Calculated properties

crystal; space group; system; method; remark; result
La₂PdSi₃; No. 191; As(Si) center, 1 in 12; r2SCAN+rVV10+SOC; -; density of states within about 0.4 eV of the Fermi level 0.388 states/eV per atom
MgNiO₂; No. 47; Mn(Ni) center, 1 in 8; r2SCAN meta-GGA; -; "calculated widest gap near the Fermi level 1.446 eV; calculated gap between filled and empty levels 1.446 eV"
Zn8Te3Se5; Cm; -; GLLB-SC; -; hole mass (harmonic mean over directions) 0.395 m_e
ZrTa₂WC₄; -; (112̄0) slab, about 8 Å thick, with Nb for the outermost Ta; r2SCAN meta-GGA; -; work function 3.63 eV
NaLiMnI₃Br; No. 1; -; r2SCAN meta-GGA; -; bulk modulus 8 GPa
CmO₂; No. 225; (311) surface, 9.7 Å film; r2SCAN meta-GGA; -; largest spin moment on one atom 6.034 μB
CeMo2CSi2; P4/mmm; Al substituting for Si, 1 in 8; HSE06 hybrid DFT; -; substitution energy 0.61 eV
Sn₄S₇Te; No. 6; V(Sn)[0] center (site 4 of 4), 24-atom cell, from the pure elements; HSE06+D3(BJ); doubtful: it includes the strain energy of another functional's geometry; formation energy 3.79 eV
Ti₃Co₈Al; No. 47; -; SOGGA; doubtful: the average over energy may be far from the value at the Fermi level itself, and can even change the other way; density of states within about 0.4 eV of the Fermi level 1.153 states/eV per atom
AuAg₃; No. 12; (010) surface, 8.6 Å film; SOGGA; doubtful: it includes the strain energy of another functional's geometry; surface energy 1.29 J/m²
ScHfAu₄; No. 123; (110) surface, 5.0 Å film; HSE06 hybrid DFT; doubtful; work function 4.35 eV
In₂Ga₁₃Al₉N₁₅P₉; No. 157; close pair; SevenNet-l3i5 (machine-learned potential); doubtful: the cells may differ in a second way, such as a distortion that only some of them made, so their differences needn't come from the stated change; interaction energy of the pair (negative for attraction) -0.161 eV
V₆Ge₂P; No. 157; neutral vanadium antisite on the germanium site, 27-atom cell, from the pure elements; r2SCAN meta-GGA; -; formation energy 1.09 eV
wolframite-type ScTaO4; P2/c; -; TASK; -; calculated band gap 5.22 eV
Ta2Mo; P4/nmm; Mn substituting for Mo, 1 in 8; r2SCAN meta-GGA; -; "lattice constant a 3.217 Å; lattice constant c 9.868 Å; mean distance from the doped site to its 14 nearest neighbours 2.941 Å; change in volume per atom -1.117 %"
CoPtNi₆; No. 187; Pt(Ni)[0] center (site 2 of 2), 24-atom cell, from the pure elements; PET-OMat-S (machine-learned potential); -; formation energy 0.00 eV
RbSnBi; P63mc; Ga substituting for Sn, 1 in 8; DFT (PBEsol); doubtful; "net spin moment of the cell 0.111 μB; largest spin moment on one atom 0.023 μB"
CsHSe; No. 11; (010) surface, 11.1 Å film; N12-SX; -; calculated band gap 3.51 eV
EuCu₂Ga₂; No. 129; -; r2SCAN meta-GGA; -; net magnetic moment 1.40 μB per atom
PbSn2ZnS4; Cm; neutral Sn vacancy (3-fold site), 32-atom cell, from the pure elements; r2SCAN meta-GGA; -; formation energy 1.68 eV
FeNi2; Cmcm; (001) surface, 3.5 Å film; r2SCAN meta-GGA; -; surface energy 2.54 J/m²
Cr3Si; Pm-3n; Mn substituting for Si, 1 in 8; r2SCAN meta-GGA; -; substitution energy 2.08 eV
Ag2In3; C2/m; (100) surface, 9.0 Å film; DFT (PBEsol); -; surface energy 0.46 J/m²
Sc₇As₂Te₂; No. 44; V(Te)[0] center (8-fold site), 33-atom cell; HSE03; doubtful: the average over energy may be far from the value at the Fermi level itself, and can even change the other way; density of states within about 0.4 eV of the Fermi level 0.682 states/eV per atom
LaZnSi; No. 109; (110) surface, 7.5 Å film; AM05; doubtful: it includes the strain energy of another functional's geometry; surface energy 1.31 J/m²
Co₂Si₃; No. 164; (0001) surface, 13.9 Å film; r2SCAN meta-GGA; -; "mean distance to the nearest neighbour 2.276 Å; distance between the film's outermost nuclei 12.50 Å; shortest distance between two atoms 2.218 Å"
PdHF₆; No. 12; V(F)[0] center (2-fold site), 32-atom cell, from the pure elements; rev-vdW-DF2; -; formation energy 2.40 eV
Ti₂Pt; No. 139; -; DFT (PBEsol); -; elastic Debye temperature 368.6 K
La₂ZnSi; No. 11; -; DFT (PBEsol); -; formation energy -0.51 eV per atom
Lu₂Rh₅B₄; No. 69; -; DFT (PBEsol); -; formation energy -0.72 eV per atom
CaScAu₄; No. 123; -; TM; doubtful: it includes the strain energy of another functional's geometry; formation energy -0.60 eV per atom
Ru₇Ni₃; No. 187; -; DFT (PBEsol); -; bulk modulus 297 GPa